Simulation summary

Within DFT (r2SCAN), NaMnB4 [Pbam] is found to have a maximum local magnetic moment of 2.53 Bohr magnetons, a spontaneous magnetization of 0.00 T, an absolute spin polarisation at the Fermi level of 0.00 % and an energy by which FM order is favored over the best competing order of -189.3 meV per magnetic atom.
Within DFT (r2SCAN), KNiIr2S6 [P-31m] (remark: the magnetic order is undecided) is found to have a maximum local magnetic moment of 0.27 Bohr magnetons, a spontaneous magnetization of 0.05 T, an absolute spin polarisation at the Fermi level of 86 % and an energy by which FM order is favored over the best competing order of -2 meV per magnetic atom.